Crystal & Space group & Method & Result \\
\hline
NaLa$_2$NpO$_6$ & P2$_1$/c & r²SCAN+U & average atomic basin volume of sodium from Bader analysis 8.5 Å³; average atomic basin volume of lanthanum from Bader analysis 19.5 Å³; average atomic basin volume of neptunium from Bader analysis 15.0 Å³; average atomic basin volume of oxygen from Bader analysis 15.8 Å³ \\
La$_2$Ni$_3$ZnSi$_4$ & P$\bar{4}$m2 & r²SCAN & average atomic basin volume of lanthanum from Bader analysis 19.9 Å³; average atomic basin volume of nickel from Bader analysis 14.9 Å³; average atomic basin volume of zinc from Bader analysis 14.2 Å³; average atomic basin volume of silicon from Bader analysis 16.7 Å³ \\
NaCd2InTe4 & I-42m & r²SCAN+rVV10 & average atomic basin volume of sodium from Bader analysis 10.6 Å³; average atomic basin volume of cadmium from Bader analysis 25.2 Å³; average atomic basin volume of indium from Bader analysis 24.6 Å³; average atomic basin volume of tellurium from Bader analysis 50.5 Å³ \\
CaAgScSe$_3$ & Cmcm & r²SCAN & average atomic basin volume of silver from Bader analysis 19.3 Å³; average atomic basin volume of calcium from Bader analysis 14.5 Å³; average atomic basin volume of scandium from Bader analysis 11.3 Å³; average atomic basin volume of selenium from Bader analysis 30.9 Å³ \\
SrMnCr2O8 & P-3m1, trigonal & r²SCAN+U & average atomic basin volume of strontium from Bader analysis 17.2 Å³; average atomic basin volume of manganese from Bader analysis 9.5 Å³; average atomic basin volume of chromium from Bader analysis 7.2 Å³; average atomic basin volume of oxygen from Bader analysis 16.5 Å³ \\
Na$_5$I$_4$Br & I4/mmm & r²SCAN+rVV10 & average atomic basin volume of sodium from Bader analysis 10.1 Å³; average atomic basin volume of iodine from Bader analysis 54.2 Å³; average atomic basin volume of bromine from Bader analysis 47.0 Å³ \\
NaAgPuBr$_5$ & C2/c & r²SCAN+U & average atomic basin volume of sodium from Bader analysis 11.1 Å³; average atomic basin volume of silver from Bader analysis 24.4 Å³; average atomic basin volume of plutonium from Bader analysis 21.6 Å³; average atomic basin volume of bromine from Bader analysis 41.6 Å³ \\
Mg$_4$Au$_3$ & R$\bar{3}$m & r²SCAN & average atomic basin volume of magnesium from Bader analysis 6.5 Å³; average atomic basin volume of gold from Bader analysis 36.0 Å³ \\
CrRhIr$_2$ & Amm2 & r²SCAN & average atomic basin volume of chromium from Bader analysis 9.0 Å³; average atomic basin volume of rhodium from Bader analysis 14.0 Å³; average atomic basin volume of iridium from Bader analysis 15.8 Å³ \\
PaTiCl$_6$ & C2/m & r²SCAN+U+rVV10 & average atomic basin volume of protactinium from Bader analysis 19.7 Å³; average atomic basin volume of titanium from Bader analysis 11.6 Å³; average atomic basin volume of chlorine from Bader analysis 30.7 Å³ \\
Sr$_2$CaZn$_3$ & P4/mmm & r²SCAN & average atomic basin volume of strontium from Bader analysis 22.0 Å³; average atomic basin volume of calcium from Bader analysis 15.7 Å³; average atomic basin volume of zinc from Bader analysis 35.4 Å³ \\
MnFePt$_6$ & P4/mmm & r²SCAN & average atomic basin volume of manganese from Bader analysis 9.6 Å³; average atomic basin volume of iron from Bader analysis 9.5 Å³; average atomic basin volume of platinum from Bader analysis 16.6 Å³ \\
MgPt$_3$Cu$_2$ & Cmmm & r²SCAN & average atomic basin volume of magnesium from Bader analysis 5.0 Å³; average atomic basin volume of platinum from Bader analysis 19.5 Å³; average atomic basin volume of copper from Bader analysis 10.6 Å³ \\
RbSrMnBr$_5$ & C2/c & r²SCAN+U+rVV10 & average atomic basin volume of rubidium from Bader analysis 30.4 Å³; average atomic basin volume of strontium from Bader analysis 19.6 Å³; average atomic basin volume of manganese from Bader analysis 15.3 Å³; average atomic basin volume of bromine from Bader analysis 45.1 Å³ \\
NaCmF4 & P3 & r²SCAN & average atomic basin volume of sodium from Bader analysis 8.5 Å³; Bader basin volume averaged over Cm sites 15.7 Å³; average atomic basin volume of fluorine from Bader analysis 13.6 Å³ \\
Na$_2$TlBr$_5$ & Cmcm & r²SCAN+rVV10 & average atomic basin volume of sodium from Bader analysis 10.0 Å³; average atomic basin volume of thallium from Bader analysis 20.0 Å³; average atomic basin volume of bromine from Bader analysis 41.4 Å³ \\
CsPbYI6 & P312 & r²SCAN+rVV10 & average atomic basin volume of cesium from Bader analysis 41.5 Å³; average atomic basin volume of lead from Bader analysis 27.0 Å³; average atomic basin volume of yttrium from Bader analysis 16.1 Å³; average atomic basin volume of iodine from Bader analysis 56.2 Å³ \\
monoclinic InSe & - & r²SCAN+rVV10 & average atomic basin volume of indium from Bader analysis 22.7 Å³; average atomic basin volume of selenium from Bader analysis 30.6 Å³ \\
Ba$_4$SrMo$_3$O$_{12}$ & Immm & r²SCAN+U & average atomic basin volume of barium from Bader analysis 22.7 Å³; average atomic basin volume of strontium from Bader analysis 13.9 Å³; average atomic basin volume of molybdenum from Bader analysis 9.8 Å³; average atomic basin volume of oxygen from Bader analysis 13.3 Å³ \\
K$_2$SrPuF$_8$ & I$\bar{4}$m2 & r²SCAN+U & average atomic basin volume of potassium from Bader analysis 18.0 Å³; average atomic basin volume of strontium from Bader analysis 17.0 Å³; average atomic basin volume of plutonium from Bader analysis 15.5 Å³; average atomic basin volume of fluorine from Bader analysis 15.4 Å³ \\
Ba4ZnIr2O10 & Cmc21 & r²SCAN & average atomic basin volume of barium from Bader analysis 23.1 Å³; average atomic basin volume of zinc from Bader analysis 9.1 Å³; average atomic basin volume of iridium from Bader analysis 11.1 Å³; average atomic basin volume of oxygen from Bader analysis 13.4 Å³ \\
RbCdMnBr5 & C2/c & r²SCAN+U+rVV10 & average atomic basin volume of rubidium from Bader analysis 28.9 Å³; average atomic basin volume of cadmium from Bader analysis 17.4 Å³; average atomic basin volume of manganese from Bader analysis 15.2 Å³; average atomic basin volume of bromine from Bader analysis 40.1 Å³ \\
Ba$_2$Cu$_2$In & C2/c & r²SCAN & average atomic basin volume of barium from Bader analysis 29.2 Å³; average atomic basin volume of copper from Bader analysis 23.9 Å³; average atomic basin volume of indium from Bader analysis 35.3 Å³ \\
Zr4BS3 & Cmmm & r²SCAN & average atomic basin volume of zirconium from Bader analysis 13.9 Å³; average atomic basin volume of boron from Bader analysis 16.8 Å³; average atomic basin volume of sulfur from Bader analysis 22.4 Å³ \\